Simulation summary

| compound | symmetry | theory | result |
|---|---|---|---|
| V2TeSe3 | P-6m2 | r2SCAN+rVV10 | sizes of spin moments (with spin-orbit coupling, V) 1.12 μB |
| VCo4Pt | P6/mmm | DFT-r2SCAN | sizes of spin moments (with spin-orbit coupling, V) 1.61 μB; sizes of spin moments (with spin-orbit coupling, Co) 1.83 μB; sizes of spin moments (with spin-orbit coupling, Pt) 0.16 μB; net spin moment (with spin-orbit coupling) 5.18 μB per formula unit |
| GdYbV2O8 | I-4m2 | DFT-r2SCAN | sizes of spin moments (with spin-orbit coupling, Gd) 6.84 μB; sizes of spin moments (with spin-orbit coupling, Yb) 0.88 μB |
| CaCuMnTe3 | P21/m | r2SCAN+rVV10 | sizes of spin moments (with spin-orbit coupling, Mn) 4.20 μB; net spin moment (with spin-orbit coupling) 4.19 μB per formula unit |
| AcCoPaO5 | C2/c | r2SCAN+U | sizes of spin moments (with spin-orbit coupling, Co) 2.48 μB |
| Ca3GdSb3 | Cc | r2SCAN+rVV10 | sizes of spin moments (with spin-orbit coupling, Gd) 7.05 μB |
| Na8EuSn6 | P21/m | DFT-r2SCAN | sizes of spin moments (with spin-orbit coupling, Eu) 6.86 μB |
| VRuIrAl | F-43m | DFT-r2SCAN | sizes of spin moments (with spin-orbit coupling, V) 1.00 μB; net spin moment (with spin-orbit coupling) 1.00 μB per formula unit |
| Rb2TlV2F7 | I4/mmm | r2SCAN+U | sizes of spin moments (with spin-orbit coupling, V) 2.26 μB |
| ZrTi2Bi | Cmcm | DFT-r2SCAN | sizes of spin moments (with spin-orbit coupling, Ti) 0.68 μB |
| CuOsCl6 | C2/m | r2SCAN+U+rVV10 | sizes of spin moments (with spin-orbit coupling, Cu) 0.59 μB; sizes of spin moments (with spin-orbit coupling, Os) 1.02 μB |
| TiNbVSn | F-43m | DFT-r2SCAN | sizes of spin moments (with spin-orbit coupling, Ti) 1.24 μB; sizes of spin moments (with spin-orbit coupling, Nb) 0.48 μB; sizes of spin moments (with spin-orbit coupling, V) 1.98 μB |
| CsBiCuF6 | P1 | DFT-r2SCAN | sizes of spin moments (with spin-orbit coupling, Cu) 0.76 μB; net spin moment (with spin-orbit coupling) 1.00 μB per formula unit |
| WCrMnGa | F-43m | DFT-r2SCAN | sizes of spin moments (with spin-orbit coupling, W) 0.54 μB; sizes of spin moments (with spin-orbit coupling, Cr) 1.51 μB; sizes of spin moments (with spin-orbit coupling, Mn) 1.19 μB; net spin moment (with spin-orbit coupling) 2.01 μB per formula unit |
| AlWO4 | P21/c | r2SCAN+U | sizes of spin moments (with spin-orbit coupling, W) 0.46 μB |
| Co2WGa | P4/mmm | DFT-r2SCAN | sizes of spin moments (with spin-orbit coupling, Co) 1.24 μB |
| Hf2VNi9 | P4/mmm | DFT-r2SCAN | sizes of spin moments (with spin-orbit coupling, V) 1.13 μB; net spin moment (with spin-orbit coupling) 1.29 μB per formula unit |
| LaUPu2O8 | Pmmm | DFT-r2SCAN | sizes of spin moments (with spin-orbit coupling, U) 0.67 μB; sizes of spin moments (with spin-orbit coupling, Pu) 3.56 μB; net spin moment (with spin-orbit coupling) 8.62 μB per formula unit |
| HfRuPtCu | Pmmm | DFT-r2SCAN | sizes of spin moments (with spin-orbit coupling, Ru) 0.35 μB; net spin moment (with spin-orbit coupling) 0.40 μB per formula unit |
| Ac2ZnCrO6 | P4/mmm | r2SCAN+U | sizes of spin moments (with spin-orbit coupling, Cr) 1.64 μB |
| UNCl | C2/m | r2SCAN+rVV10 | sizes of spin moments (with spin-orbit coupling, U) 1.45 μB; net spin moment (with spin-orbit coupling) 1.87 μB per formula unit |
| Na3Ce2AcTe6 | C2/m | r2SCAN+rVV10 | sizes of spin moments (with spin-orbit coupling, Ce) 1.04 μB |
| Na4Ac3PuS8 | R-3m | r2SCAN+rVV10 | sizes of spin moments (with spin-orbit coupling, Pu) 4.59 μB; net spin moment (with spin-orbit coupling) 4.85 μB per formula unit |
| Cs2Mn3PuF12 | C2/m | r2SCAN+U | sizes of spin moments (with spin-orbit coupling, Mn) 4.03 μB; sizes of spin moments (with spin-orbit coupling, Pu) 3.97 μB; net spin moment (with spin-orbit coupling) 18.85 μB per formula unit |
| RbSr2US5 | Immm | r2SCAN+rVV10 | sizes of spin moments (with spin-orbit coupling, U) 1.05 μB |
| C20H16N4O16Yb2 | P-1 | r2SCAN+rVV10 | sizes of spin moments (with spin-orbit coupling, Yb) 0.86 μB |
| PbCoF4 | I41/a | r2SCAN+U | sizes of spin moments (with spin-orbit coupling, Co) 2.57 μB |
| Li4RhHfO6 | C2 | DFT-r2SCAN | sizes of spin moments (with spin-orbit coupling, Rh) 0.52 μB; net spin moment (with spin-orbit coupling) 0.99 μB per formula unit |
| Mg2CrPt9 | P4/mmm | DFT-r2SCAN | sizes of spin moments (with spin-orbit coupling, Cr) 3.03 μB |
| Tl2MnBr3Cl | Immm | r2SCAN+U+rVV10 | sizes of spin moments (with spin-orbit coupling, Mn) 4.40 μB |
| Gd3Cu2CmO8 | P4mm | r2SCAN+U | sizes of spin moments (with spin-orbit coupling, Gd) 6.82 μB; sizes of spin moments (with spin-orbit coupling, Cu) 0.54 μB; sizes of spin moments (with spin-orbit coupling, Cm) 6.12 μB |
| MnAuCl4 | C2/c | r2SCAN+U+rVV10 | sizes of spin moments (with spin-orbit coupling, Mn) 3.89 μB |